{"compound": "Rb3WO3F3", "space_group": "R3", "system": "H substituting for O, 1 in 9", "method": "r²SCAN+rVV10", "remark": "doubtful: differences from other cells or methods may come from unequal k-meshes, smearings or other settings", "highest spin moment of any atom [μB]": 0.393}
{"compound": "CaYSeS", "space_group": "R3m", "system": "(11-20) surface, 9.9 Å film", "method": "HISS", "theoretical band-gap energy [eV]": 0.00}
{"compound": "CrW₃B₄", "space_group": "Imm2", "system": "(010) surface plane, film thickness 7.7 Å", "method": "r2SCAN", "remark": "doubtful", "DOS near EF (about ±0.2 eV) [states/eV per atom]": 0.490, "spin polarisation in the vicinity of the Fermi level [%]": 5.57, "highest spin moment of any atom [μB]": 2.697}
{"compound": "BeGeAs₂", "space_group": "I4̄2d", "system": "(110) surface plane, film thickness 15.3 Å", "method": "PBEsol", "electron affinity (EA) [eV]": 4.76}
{"compound": "Ba2ZrRuO6", "space_group": "Fm-3m", "system": "neutral Zr-on-Ba antisite, 30-atom cell, from the pure elements", "method": "SevenNet-l3i5 (machine-learned potential)", "defect formation enthalpy ΔHf [eV]": 0.87}
{"compound": "LaLiC₂N₄", "space_group": "P2₁/m", "system": "substitutional cadmium on the lithium site, 1 out of 4", "method": "LDA", "remark": "doubtful", "total spin magnetic moment of the cell [μB]": 0.111, "highest spin moment of any atom [μB]": 0.018}
{"compound": "gamma''-FeN", "method": "PBEsol", "DOS near EF (about ±0.4 eV) [states/eV per atom]": 0.707}
{"compound": "Ga₃InNi₄La₂", "space_group": "P4̄m2", "method": "optPBE-vdW", "DOS near EF (about ±0.4 eV) [states/eV per atom]": 0.764}